First-principles data

r2SCAN+U+rVV10 gives anatase titanium dioxide (I41/amd, No. 141) a bulk modulus B of 200 GPa. In experiments on it, the bulk modulus is 183 GPa (anatase). r2SCAN+rVV10 gives a (110)-oriented Cu3SbTe4 surface (I-42m, No. 121) a surface energy σ of 0.43 J m⁻². DFT-r2SCAN gives Na2Pt3In (R-3m, No. 166) a bulk modulus B of 108 GPa. DFT-r2SCAN predicts that Na3Ca2BiO6 (Fddd, No. 70) has a magnetic moment of 0.00 Bohr magnetons per atom. DFT-r2SCAN gives orthorhombic triiron boride (Pnma, No. 62) a bulk modulus B of 210 GPa. DFT-r2SCAN predicts that TaMnIr2 (P4/mmm, No. 123) has a shear modulus of 119 GPa and an E-modulus of 308 GPa. the study of adsorption in HSE06 (starting from r2SCAN's structures) predicts that the (010) surface of LaTiTaO6 (Pna21) (slab: large) has a HSE06 adsorption energy of CO of -1.04 eV. DFT-r2SCAN predicts that Er5Rh2O12 (C2/m) has a cell volume per atom of 12.7 Å³ per atom. DFT-r2SCAN gives NiSi16N31 (R3, No. 146) (remark: the magnetic order is undecided) a largest local moment of 0.34 μB, a saturation magnetisation μ_0M_s of 0.03 T and an energetic preference for ferromagnetism over the lowest-lying alternative ordering of 0.0 meV per magnetic atom. DFT-r2SCAN gives a (001)-oriented OsAsSe surface (P21/c, No. 14) a surface energy σ of 1.23 J m⁻². DD-RSH-CAM with spin-orbit coupling predicts that PbGeS3 (P21/c, No. 14) has a computed smallest vertical gap relative to the band gap Eg, both from DD-RSH-CAM of 0.08 eV. DFT-r2SCAN gives a (101)-oriented LaFeGe3 surface (I4mm, No. 107) a surface energy σ of 1.16 J m⁻². the study of a defect (r2SCAN+rVV10, along one configuration coordinate) predicts that Ag_Cd in Mg4CdSe5 (P3m1, No. 156) has a FWHM of the defect emission band at room temperature of 0.32 eV and a Huang–Rhys parameter S of the defect center of 9.8. DFT-r2SCAN gives KRh2Ge2 (I4/mmm, No. 139) a magnetic moment of 0.00 Bohr magnetons per atom. r2SCAN+D4 predicts that RhI3 (C2/m) has a shear modulus of 11 GPa and an E-modulus of 29 GPa. r2SCAN+U predicts that Ba3CdCr4(PO4)8 (P1) has a shear modulus of 42 GPa and an E-modulus of 101 GPa. r2SCAN+rVV10 predicts that CuHgTe2 (I-42d) has a magnetic moment of 0.00 Bohr magnetons per atom. DFT-r2SCAN gives a (102)-oriented MgZnGe2P4 surface (I-4, No. 82) a surface energy σ of 0.86 J m⁻². DFT-r2SCAN predicts that CsErZnO3 (Cmcm) has a shear modulus of 28 GPa and an E-modulus of 73 GPa. RPBE gives a (111)-oriented Gd2AgIn3 surface (Pmm2, No. 25) a nitrogen adsorption energy calculated with the RPBE functional of -1.05 eV. DFT-r2SCAN predicts that LaMnGe2 (Cmcm, No. 63) has a bulk modulus B of 73 GPa. DFT-HSE06 gives Ba2CuO2Br (R-3m, No. 166) a computed minimum direct band gap of 3.83 eV and a computed band gap with SOC of 3.81 eV. r2SCAN+rVV10 predicts that ZrAsTe (P4/nmm, No. 129) has a computed band gap Eg of 0.00 eV. the study of doping limits (r2SCAN+rVV10, against HSE06's band edges) gives Lu2MgTe4 (Fd-3m) an n-type doping limit below the CBM of -0.75 eV, a p-type pinning level E_pin − E_VBM of -0.15 eV and a higher of the two doping limits, each measured into the gap from its band edge of -0.15 eV. HSE06 with spin-orbit coupling gives CuGa3As2Te2 (C2) a computed band gap Eg of 0.86 eV. r2SCAN+rVV10 gives ZnC6O3NH14Cl (P-1) a magnetic moment of 0.00 Bohr magnetons per atom. HSE06+D3 predicts that Li2HgSiTe4 (I-42m, No. 121) has a formation energy from the elements of -0.52 eV/atom. RPBE predicts that a (130)-oriented YTa2N4 surface (Cmcm, No. 63) (slab: large) has a hydrogen adsorption energy calculated with the RPBE functional of 0.126 eV. r2SCAN+rVV10 gives Sr2OS (P4/nmm, No. 129) a magnetic moment of 0.00 Bohr magnetons per atom. DFT-r2SCAN predicts that Mg6Sn2Ge (P-3m1) has a formation energy from the elements of -0.28 eV/atom. r2SCAN+D4 predicts that YTh2 (P-3m1, No. 164) has a shear modulus of 33 GPa and an E-modulus of 82 GPa. DFT-r2SCAN predicts that Sm2BiO2 (I4/mmm, No. 139) has a bulk modulus B of 73 GPa.